Compound; Symmetry; System; Functional; Remark; Result
the reaction Ru(dmpd)2* → Ru(dmpd)* + dmpd* on Ru(0001); -; dmpd: 2,4-dimethylpentadienyl; harmonic transition-state theory on r²SCAN+rVV10//rev-vdW-DF2; "the same calculation in rev-vdW-DF2 missed its lab check on barriers; the saddle is mainly another motion than the bond's breaking; further bonds break past the saddle"; "log10 of the forward rate coefficient in s⁻¹ at 200 °C 4.4; log10 of the forward rate coefficient in s⁻¹ at 300 °C 6.0; log10 of the forward rate coefficient in s⁻¹ at 400 °C 7.1; log10 of the backward rate constant in site⁻¹ s⁻¹ at 300 °C and unit coverages -28.2; log10 of the reactive sticking coefficient at 300 °C 0.0"
I⁺ production in the gas phase through e⁻ + IBr → I⁺ + Br + 2e⁻; -; -; PBE0-D3(BJ)//ωB97X-D3(BJ); not checked against measurements; thermochemical reaction threshold ΔE(0 K) 12.16 eV
amorphous InGaZnO_x (In/Ga/Zn molar ratio 2/1/3); -; In atom (bonded to 6 O at 2.12 to 2.35 Å), non-defective cell, melt-quench realization 1; HSE06 on r²SCAN geometries; "such values missed their lab check, which had only other elements; a learned potential made the glass"; C_Q (e²qQ/h) of ¹¹⁵In 238 MHz
Ir; Fm-3m; Li on Ir's site at the coherent twin boundary on (111); RPBE on r²SCAN geometries; not checked against measurements; ΔE_seg (site adjacent to the fault plane, nearest position, negative = segregation favored) -0.209 eV
gaseous IrCp(thf); -; name: (cyclopentadienyl)(tetrahydrofuran)iridium; PBE0-D3(BJ)//ωB97X-D3(BJ); a ground state's spin is unsure; Eel(S = 0) − Eel(S = 1) 0.22 eV
CH3CH2CH2CH3 on the Al-terminated (100) surface of RuAl; -; -; detailed balance with unit sticking on optB88-vdW//rev-vdW-DF2; the same calculation in rev-vdW-DF2 missed its lab check on binding energies; "log10 of the thermal desorption rate constant k_des in s⁻¹ at 200 °C 11.1; log10 of the thermal desorption rate constant k_des in s⁻¹ at 300 °C 11.8; log10 of the thermal desorption rate constant k_des in s⁻¹ at 400 °C 12.2"
c-In2O3; -; Ga-vacancy pair (Ga_In–V_In), charge 0, spin 1/2, on the In site with 6 O at a mean 2.19 Å and the In site with 6 O at a mean 2.19 Å, about C1 symmetry, nucleus: In with 6 O at 2.10 to 2.47 Å, 3.33 Å from the atom with the most spin; PBEsol on HSE06 geometries; the isotropic part lacks core polarization; "Fermi contact hyperfine parameter a of ¹¹⁵In -29.2 MHz; anisotropic ¹¹⁵In hyperfine interaction constant b (A∥ = a + 2b) 0.79 MHz"
amorphous InGaZnO_x (In/Ga/Zn molar ratio 2/1/2); -; O atom (neighbours Zn at 1.94 Å (which has 4 O), Zn at 2.05 Å (4 O), In at 2.15 Å (6 O), In at 2.21 Å (5 O)), pristine, quenched model 4, 1 eV broadening, energies calibrated against the measured ZnO peak; r²SCAN with half a core hole; "not checked against measurements; a learned potential made the glass"; O K-edge XAS cross section at the maximum of the sole peak 1.23 Mb